Computed values

When Cs₂GeBr₃Cl₂I [Cm] is calculated with DFT (r2SCAN), the bulk modulus B is 11 GPa.

When CdAt₂ [P3̄m1] is calculated with DFT (PBEsol) (remark: doubtful: it includes the strain energy of another functional's geometry), the heat of formation is -0.58 eV atom⁻¹.

We ran DFT (r2SCAN) on a slab cut parallel to the (001) plane of AgCl (about 8 Å thick, with Rb for the outermost Ag) and found that its near-Fermi-level density of states (DOS, window half-width ≈ 0.2 eV) is 0.176 states/eV per atom.

When a Ge atom occupying a W lattice site (site 2 of 2) in monoclinic WO₃ [P2₁/c] (1 in 8) is calculated with mTASK, the total spin moment per cell is 2 Bohr magnetons and the largest local spin magnetic moment μ_spin is 0.760 Bohr magnetons.

When Ag₄CuIn₃ [P3m1] is calculated with DFT (PBEsol), the atomic volume is 18.3 A^3/atom.

We ran DFT (r2SCAN) on the (010) surface of PbCdOCl2 [P21/c] (12.0 Å film) and found that its γ_surf is 0.22 J/m².

When neutral P on the Sb site (next to 2 Al and 2 In) in In₃AlP₂Sb₂ [Amm2] (32-atom cell) is calculated with hybrid DFT (HSE06), the calculated maximum gap around the Fermi energy is 0.632 eV and the calculated electronic gap between occupied and empty levels is 0.632 eV.

When neutral Se on the Pt site (site 2 of 5) in Pt₅S₄Se₆ [P3m1] (60-atom cell) is calculated with HSE06+D3(BJ), the calculated maximum gap around the Fermi energy is 0.337 eV and the calculated electronic gap between occupied and empty levels is 0.337 eV.

We ran optB88-vdW on Ti₂GaN [P6₃/mmc] and found that its near-Fermi-level density of states (DOS, window half-width ≈ 0.4 eV) is 0.444 states/eV per atom.

We ran PET-OMat-S (machine-learned potential) on K₄HClBr₂ [P2/m] and found that its atomic volume is 33.3 A^3/atom.

When Sr substituting for Ba in Ba2Pt3ZnSi4 [C222] (1 in 6) is calculated with hybrid DFT (HSE06), the substitutional energy is -0.40 eV.

We ran DFT (r2SCAN) on a neutral Ir vacancy (4-fold site) in Mg2Ir5CoB2 [P4/mbm] (40-atom cell) and found that its average outward displacement of the defect's nearest neighbors is 0.037 Å and its max. displacement of host atoms is 0.124 Å.

When Co₈Fe₃Ru₃Ni₂ [Fmm2] is calculated with DFT (PBEsol), the atomic volume is 10.9 A^3/atom.

We ran DFT (PBEsol) on the (100) surface of U₂TlSe₆ [Immm] (7.8 Å film) and found that its mean nearest-neighbor separation is 2.688 Å, its geometric slab thickness excluding atomic radii is 6.263 Å and its smallest interatomic separation is 2.363 Å.

We ran DFT (PBEsol) on a Si atom occupying a Sn lattice site (site 3 of 3) in Sn₃Ge₁₃ [Cm] (1 in 6) and found that its substitutional energy is -0.03 eV.

We ran hybrid DFT (HSE06) on the (100) surface of CuBiSF2 [Cmcm] (7.7 Å film) and found that its calculated minimum vertical band gap is 3.438 eV.